With r2SCAN, we obtain for Cl on O's site next to Hf on Al's site in α-Al2O3 [R-3c] (in its lowest form at each charge) (remark: the pair may not be bound; not checked against measurements) a trap level Et − Ev (2+/1+) of 5.26 eV, a pressure coefficient of the (+2/+1) transition level relative to the valence band maximum of 3 meV/GPa and a pressure coefficient of EC − ε(+2/+1) of 46 meV/GPa. With r2SCAN, we obtain for the Au_{Si}–Sb_{Si} center in silicon-I (in its lowest form at each charge) (remark: the spin is unsure) a trap level Et − Ev (1+/0) of 0.16 eV, a pressure coefficient of the (+1/0) transition level relative to the valence band maximum of -4 meV/GPa and a pressure coefficient of EC − ε(+1/0) of -14 meV/GPa. With r2SCAN with HSE06 band edges, we obtain for an Asᵢ center in rhombohedral lanthanum aluminate [R3̄c] (remark: a lower state may be missing; the guest may have taken a host atom's site; not converged with the cell's size; r2SCAN misplaces the host's 4f levels; the host's gap may be too narrow) a trap level Et − Ev (1-/3-) of 4.29 eV and a trap depth Ec − Et (1-/3-) of 1.03 eV. With HSE06, we obtain for the Al_{Si}–C_{Si} center in beta-silicon nitride (net spin 1 μB at charge 0 and 0 μB at charge -1, in a metastable form at charge -1) a trap level Et − Ev (0/1-) of 1.68 eV and a trap depth Ec − Et (0/1-) of 4.09 eV. Calculations on a Feᵢ center in m-hafnium oxide (net spin 3 μB at charge +3 and 4 μB at charge +2) with r2SCAN (remark: the spin is unsure; this method missed its lab check) yield a trap level Et − Ev (3+/2+) of 1.48 eV and a trap depth Ec − Et (3+/2+) of 3.11 eV. With DD-r2SCAN, we obtain for the Mn_{Ga}–V_{N} center in wurtzite gallium nitride (in its lowest form at each charge) (remark: not checked against measurements) a trap level Et − Ev (0/1-) of 3.30 eV, a pressure coefficient of the (0/-1) transition level relative to the valence band maximum of -7 meV/GPa and a pressure coefficient of EC − ε(0/-1) of 44 meV/GPa. Calculations on an In_{Ti} center in rhombohedral barium titanate with r2SCAN with HSE06 band edges (remark: the host's gap is unsure; the carriers probably lie mostly on the host's atoms; set by a bond between the host's own atoms, which hardly bind the guest; this method missed its lab check) yield a trap level Et − Ev (1+/1-) of 0.39 eV and a trap depth Ec − Et (1+/1-) of 3.57 eV. With HISS, we obtain for the Sn_{Si}–V_{Si} center in alpha-quartz silica [P3₂21] (net spin 1 μB at charge -1 and 0 μB at charge -2, in a metastable form at charge -2) (remark: the same atoms are lower as another defect; it has rearranged away from the named sites; this method missed its lab check) a trap level Et − Ev (1-/2-) of 4.44 eV and a trap depth Ec − Et (1-/2-) of 4.53 eV. With HSE06, we obtain for the B_{Si}–C_{Si} center in 4H-silicon carbide (in its lowest form at each charge) (remark: not checked against measurements) a trap level Et − Ev (1+/0) of 0.39 eV, a pressure coefficient of the (+1/0) transition level relative to the valence band maximum of -3 meV/GPa and a pressure coefficient of EC − ε(+1/0) of 6 meV/GPa. With r2SCAN with HSE06 band edges, we obtain for vanadium substituting for Al in magnesium aluminate spinel (remark: less sure for a partly filled d or f shell; the host's gap may be too narrow; this method missed its lab check) a trap level Et − Ev (2+/1+) of 1.60 eV, a trap depth Ec − Et (2+/1+) of 5.58 eV, a trap level Et − Ev (1+/0) of 3.07 eV, a trap depth Ec − Et (1+/0) of 4.11 eV, a trap level Et − Ev (0/1-) of 5.13 eV and a trap depth Ec − Et (0/1-) of 2.05 eV. With r2SCAN+rVV10, we obtain for a Mo-site Nb next to a Te-site O in an unsupported 2H-MoTe₂ monolayer (remark: such values missed their lab check) a trap level Et − Ev (0/1-) of 0.45 eV, a trap depth Ec − Et (0/1-) of 0.73 eV and a vacuum-aligned ε(0/-1) of -4.63 eV. Calculations on a Ni_{Nb} center in ferroelectric lithium niobate [R3c] with G₀W₀@r2SCAN + r2SCAN relaxation energies (remark: less sure for a partly filled d or f shell; a charge may not be stable; the host's gap is unsure; not converged with the cell's size; not checked against measurements) yield a trap level Et − Ev (1-/2-) of 2.34 eV.